Compound, Space group, Case, Method, Result
Rb₃CdH₅, #140, "biaxial ε∥ = +1.6%, (001) plane", r2SCAN+D4, calculated Eg^dir 3.663 eV
Zn2SnSiAs4, I-42m, -, HISS, calculated Eg^dir 1.159 eV; directionally averaged hole effective mass (harmonic mean) 0.173 m₀
PbSnTeSe, #11, [100]–[010] shear strain: +1.2%, HSE06, calculated Eg^dir 0.554 eV
Na3H2F, P-3m1, -, r²SCAN, calculated Eg^dir 5.400 eV